First-principles data

Au3 Ga1 In3 Sb1 [R3m, #160] by PBEsol (remark: doubtful: it relaxed to a cell whose proportions differ from the given one's by over 8%) -> ΔE_f -0.07 eV atom⁻¹
Cd5 Se4 Te1 [I-4m2, #119] by PET-OMat-S (machine-learned potential) -> ΔE_f -0.59 eV atom⁻¹
Y4PTe3 [Pm-3m] by PBE -> ΔE_f -1.34 eV atom⁻¹
Mo1 N2 Ti1 [P-3m1, #164] by r2SCAN (remark: doubtful: it includes the strain energy of another functional's geometry) -> ΔE_f -1.10 eV atom⁻¹
NbTiV2O8 [Imm2] by LDA -> ΔE_f -2.94 eV atom⁻¹
BaSc2ZrO6 [P4/mmm] by r2SCAN -> ΔE_f -3.18 eV atom⁻¹
Ge2SnTiO6 [Pmm2] by PBE -> ΔE_f -1.68 eV atom⁻¹
Cd5 S3 Se2 [R3m, #160] by r2SCAN (remark: doubtful: it includes the strain energy of another functional's geometry) -> ΔE_f -0.79 eV atom⁻¹
Al4 Au1 Li1 [Cccm, #66] by PET-OMat-S (machine-learned potential) -> ΔE_f -0.16 eV atom⁻¹
Al1 As2 B1 [C2/m, #12] by LDA -> ΔE_f 0.00 eV atom⁻¹
ScBN2 [P3m1] by MACE-MPA-0 (machine-learned potential) -> ΔE_f -0.80 eV atom⁻¹
Ge3 Si1 Ti2 [C222_1, #20] by r2SCAN -> ΔE_f -0.42 eV atom⁻¹
Al5 Mo1 [P6_322, #182] by r2SCAN -> ΔE_f -0.28 eV atom⁻¹
Al3 C4 Ta2 [P6_3/mmc, #194] by PBEsol -> ΔE_f -0.30 eV atom⁻¹
Cu2 In3 Ni2 Sn1 [Pmm2, #25] by PBE -> ΔE_f -0.02 eV atom⁻¹
TiPtZn2 [Fm-3m] by MACE-MPA-0 (machine-learned potential) -> ΔE_f -0.49 eV atom⁻¹